DFT results

| crystal | symmetry | case | theory | remark | result |
|---|---|---|---|---|---|
| monoclinic hafnium(IV) oxide | - | Hf-site In paired with O-site S, charge -1, on the O site with 3 Hf at 2.04 to 2.14 Å | r²SCAN | such values missed their lab check | initial-state ΔBE(O 1s) vs. defect-free crystal (single atom at r = 2.3 Å from defect center) -0.63 eV; O 1s binding energy shift from the defect-free crystal in the initial-state approximation, for one atom 2.4 Å from the defect centre (lower value of 2 site types at this distance) -0.60 eV; initial-state O 1s core-level binding energy shift relative to the pristine crystal for an atom 2.4 Å from the defect center (higher value of 2 inequivalent site types at that distance) -0.31 eV; initial-state ΔBE(O 1s) vs. defect-free crystal (single atom at r = 2.5 Å from defect center) -0.72 eV; initial-state ΔBE(O 1s) vs. defect-free crystal (single atom at r = 2.9 Å from defect center) -0.12 eV; initial-state ΔBE(O 1s) vs. defect-free crystal (single atom at r = 3.2 Å from defect center) -0.04 eV |
| sapphire (aluminum(III) oxide) | - | O-site N paired with Al-site Y, charge +1 | r²SCAN | such values missed their lab check | O 1s binding energy shift from the defect-free crystal in the initial-state approximation, for one atom 2.8 Å from the defect centre (lower value of 2 site types at this distance) 0.03 eV; initial-state O 1s core-level binding energy shift relative to the pristine crystal for an atom 2.8 Å from the defect center (higher value of 2 inequivalent site types at that distance) 0.77 eV; initial-state ΔBE(O 1s) vs. defect-free crystal (single atom at r = 2.9 Å from defect center) 0.30 eV; initial-state ΔBE(O 1s) vs. defect-free crystal (single atom at r = 3.2 Å from defect center) 0.29 eV; initial-state ΔBE(O 1s) vs. defect-free crystal (single atom at r = 3.3 Å from defect center) 0.00 eV; initial-state ΔBE(O 1s) vs. defect-free crystal (single atom at r = 3.4 Å from defect center) 0.30 eV |
| zircon-type hafnium(IV) silicate | - | O-site N paired with a missing O atom, charge +3 | r²SCAN | such values missed their lab check | O 1s binding energy shift from the defect-free crystal in the initial-state approximation, for one atom 4.0 Å from the defect centre (lower value of 2 site types at this distance) 0.79 eV; initial-state O 1s core-level binding energy shift relative to the pristine crystal for an atom 4.0 Å from the defect center (higher value of 2 inequivalent site types at that distance) 1.19 eV; initial-state ΔBE(O 1s) vs. defect-free crystal (single atom at r = 5.3 Å from defect center) 1.72 eV |
| monoclinic zirconium(IV) oxide | P2_1/c | Zr-site Sc paired with Zr-site Sc, charge 0 | r²SCAN | such values missed their lab check | initial-state ΔBE(O 1s) vs. defect-free crystal (single atom at r = 4.1 Å from defect center) -0.18 eV; initial-state ΔBE(O 1s) vs. defect-free crystal (single atom at r = 4.6 Å from defect center) 0.18 eV; initial-state ΔBE(O 1s) vs. defect-free crystal (single atom at r = 4.9 Å from defect center) 0.25 eV |
| bixbyite In2O3 | Ia-3 | N on O's site next to Ti on In's site, charge +2, on the In site with 6 O at 2.13 to 2.23 Å | r²SCAN | such values missed their lab check | initial-state ΔBE(O 1s) vs. defect-free crystal (single atom at r = 3.7 Å from defect center) 0.56 eV; initial-state ΔBE(O 1s) vs. defect-free crystal (single atom at r = 3.8 Å from defect center) 0.56 eV; initial-state ΔBE(O 1s) vs. defect-free crystal (single atom at r = 3.9 Å from defect center) 0.58 eV; initial-state ΔBE(O 1s) vs. defect-free crystal (single atom at r = 4.4 Å from defect center) 0.94 eV; initial-state ΔBE(O 1s) vs. defect-free crystal (single atom at r = 4.6 Å from defect center) 0.89 eV |
| hafnium zirconate (HfZrO4) | Pc | Zr-site La paired with a missing O atom, polar orthorhombic phase, Hf and Zr in alternate (001) planes, charge +1, on the O site with 2 Zr at 2.04 to 2.16 Å and 1 Hf at 2.13 Å | r²SCAN | such values missed their lab check | initial-state ΔBE(O 1s) vs. defect-free crystal (single atom at r = 3.7 Å from defect center) 0.23 eV; O 1s binding energy shift from the defect-free crystal in the initial-state approximation, for one atom 4.8 Å from the defect centre (lower value of 2 site types at this distance) 0.34 eV; initial-state O 1s core-level binding energy shift relative to the pristine crystal for an atom 4.8 Å from the defect center (higher value of 2 inequivalent site types at that distance) 0.44 eV; initial-state ΔBE(O 1s) vs. defect-free crystal (single atom at r = 4.9 Å from defect center) 0.44 eV |
| B1 magnesium monoxide | - | Mg-site B paired with Mg-site Li, charge 0 | r²SCAN | such values missed their lab check | initial-state EB(defective) − EB(pristine) for O 1s, averaged over 2 atoms 3.9 Å from the defect center -0.77 eV |
| hexagonal lanthanum sesquioxide | P-3m1 | La-site Hf paired with a missing O atom, charge +1, on the O site with 6 La at 2.73 Å | r²SCAN | such values missed their lab check | initial-state O 1s core-level binding energy shift relative to the pristine crystal for an atom 3.4 Å from the defect center (higher value of 2 inequivalent site types at that distance) 0.33 eV; initial-state ΔBE(O 1s) vs. defect-free crystal (single atom at r = 3.6 Å from defect center) 0.11 eV; initial-state ΔBE(O 1s) vs. defect-free crystal (single atom at r = 4.2 Å from defect center) 0.07 eV; initial-state ΔBE(O 1s) vs. defect-free crystal (single atom at r = 4.3 Å from defect center) 0.08 eV |
| alpha-quartz germanium(IV) oxide | P3_121 | Ge-site Hf paired with Ge-site Si, charge 0 | r²SCAN | such values missed their lab check | initial-state ΔBE(O 1s) vs. defect-free crystal (single atom at r = 0.7 Å from defect center) -0.89 eV; initial-state ΔBE(O 1s) vs. defect-free crystal (single atom at r = 2.1 Å from defect center) -0.31 eV; initial-state ΔBE(O 1s) vs. defect-free crystal (single atom at r = 2.6 Å from defect center) -0.57 eV; initial-state ΔBE(O 1s) vs. defect-free crystal (single atom at r = 2.7 Å from defect center) -0.26 eV; initial-state chemical shift of the oxygen 1s binding energy, referenced to the perfect host, for the atom with the 3rd highest value among 3 distinct kinds located 2.9 Å from the centre of the defect -0.57 eV; O 1s BE(defective) − BE(pristine), initial state only, single atom, 2nd highest value of 3 kinds of site at 2.9 Å from the defect centre -0.32 eV |
| rhombohedral lanthanum aluminium oxide | - | Al-site Hf paired with a missing Al atom, charge -2 | r²SCAN | such values missed their lab check | initial-state ΔBE(O 1s) vs. defect-free crystal (single atom at r = 0.3 Å from defect center) -0.43 eV; initial-state EB(defective) − EB(pristine) for O 1s, averaged over 2 atoms 2.6 Å from the defect center 0.21 eV; initial-state EB(defective) − EB(pristine) for O 1s, averaged over 2 atoms 2.7 Å from the defect center -0.88 eV; O 1s BE(defective) − BE(pristine), initial state only, 2-atom mean for the lower-valued of 2 kinds of site at 2.9 Å from the defect centre -0.94 eV; initial-state ΔEB(O 1s) w.r.t. perfect crystal (avg. of 2 atoms at r = 2.9 Å from defect center, higher-valued of 2 site types at this r) 0.19 eV; initial-state ΔBE(O 1s) vs. defect-free crystal (single atom at r = 3.9 Å from defect center) 0.18 eV |
| beta-gallium sesquioxide | C2/m | Ga-site Ca paired with a missing O atom, charge +1, on the Ga site with 4 O at 1.84 to 1.87 Å, the O site with 3 Ga at 1.84 to 1.94 Å and the Ga site with 6 O at 1.94 to 2.07 Å | r²SCAN | such values missed their lab check | initial-state ΔBE(O 1s) vs. defect-free crystal (single atom at r = 1.8 Å from defect center) 0.72 eV; initial-state ΔBE(O 1s) vs. defect-free crystal (single atom at r = 2.3 Å from defect center) 0.48 eV; initial-state ΔBE(O 1s) vs. defect-free crystal (single atom at r = 2.6 Å from defect center) 0.39 eV; initial-state ΔBE(O 1s) vs. defect-free crystal (single atom at r = 2.9 Å from defect center) -0.58 eV; O 1s binding energy shift from the defect-free crystal in the initial-state approximation, for one atom 3.1 Å from the defect centre (lower value of 2 site types at this distance) -0.59 eV; initial-state O 1s core-level binding energy shift relative to the pristine crystal for an atom 3.1 Å from the defect center (higher value of 2 inequivalent site types at that distance) 0.59 eV |
| zircon (ZrSiO4) | - | O-site F paired with a missing O atom, charge +1 | r²SCAN | such values missed their lab check | initial-state ΔBE(O 1s) vs. defect-free crystal (single atom at r = 2.1 Å from defect center) 0.31 eV; initial-state ΔBE(O 1s) vs. defect-free crystal (single atom at r = 2.2 Å from defect center) 0.33 eV; O 1s binding energy shift from the defect-free crystal in the initial-state approximation, for one atom 2.8 Å from the defect centre (lower value of 2 site types at this distance) 0.32 eV; initial-state O 1s core-level binding energy shift relative to the pristine crystal for an atom 2.8 Å from the defect center (higher value of 2 inequivalent site types at that distance) 0.38 eV; initial-state ΔBE(O 1s) vs. defect-free crystal (single atom at r = 2.9 Å from defect center) 0.30 eV; initial-state EB(defective) − EB(pristine) for O 1s, averaged over 2 atoms 3.3 Å from the defect center 0.33 eV |
| C-type scandium sesquioxide | - | O-site N paired with Sc-site Zr, charge 0, on the Sc site with 6 O at 2.08 to 2.16 Å | r²SCAN | such values missed their lab check | initial-state EB(defective) − EB(pristine) for O 1s, averaged over 2 atoms 2.3 Å from the defect center 0.17 eV; initial-state ΔBE(O 1s) vs. defect-free crystal (single atom at r = 2.5 Å from defect center) 0.26 eV; initial-state ΔBE(O 1s) vs. defect-free crystal (single atom at r = 2.6 Å from defect center) 0.26 eV; initial-state ΔBE(O 1s) vs. defect-free crystal (single atom at r = 3.0 Å from defect center) 0.17 eV; initial-state ΔBE(O 1s) vs. defect-free crystal (single atom at r = 3.1 Å from defect center) -0.07 eV; initial-state ΔBE(O 1s) vs. defect-free crystal (single atom at r = 3.3 Å from defect center) -0.09 eV |
| cubic yttrium sesquioxide | - | Y-site Ge paired with a H interstitial defect, charge 0, on the Y site with 6 O at 2.28 Å | r²SCAN | such values missed their lab check | initial-state ΔBE(O 1s) vs. defect-free crystal (single atom at r = 2.0 Å from defect center) 1.06 eV; initial-state ΔBE(O 1s) vs. defect-free crystal (single atom at r = 2.3 Å from defect center) 0.51 eV; initial-state ΔBE(O 1s) vs. defect-free crystal (single atom at r = 2.4 Å from defect center) 0.56 eV; initial-state ΔBE(O 1s) vs. defect-free crystal (single atom at r = 2.6 Å from defect center) -0.55 eV; initial-state ΔBE(O 1s) vs. defect-free crystal (single atom at r = 2.7 Å from defect center) -0.52 eV; initial-state ΔBE(O 1s) vs. defect-free crystal (single atom at r = 2.9 Å from defect center) 0.86 eV |
| alpha-tin(II) oxide | - | O-site N paired with a missing O atom, charge +1 | r²SCAN | such values missed their lab check | initial-state EB(defective) − EB(pristine) for O 1s, averaged over 2 atoms 2.7 Å from the defect center 0.23 eV; initial-state ΔBE(O 1s) vs. defect-free crystal (single atom at r = 3.1 Å from defect center) 0.24 eV; initial-state ΔBE(O 1s) vs. defect-free crystal (single atom at r = 3.2 Å from defect center) 0.28 eV; initial-state ΔBE(O 1s) vs. defect-free crystal (single atom at r = 3.7 Å from defect center) 0.34 eV; initial-state ΔBE(O 1s) vs. defect-free crystal (single atom at r = 4.1 Å from defect center) 0.19 eV; initial-state ΔBE(O 1s) vs. defect-free crystal (single atom at r = 4.8 Å from defect center) 0.38 eV |